Computed values

r2SCAN gives La12Ni6Sb (Im-3) a number of electrons in occupied 5d states per La atom of 2.3, a lanthanum 5d band centre (filled states only, Fermi level at zero) of -1.65 eV, a number of electrons in occupied 4f states per La atom of 0.2, a lanthanum 4f band centre (filled states only, Fermi level at zero) of -1.48 eV, a number of electrons in occupied 3d states per Ni atom of 8.8 and a nickel 3d band centre (filled states only, Fermi level at zero) of -2.14 eV.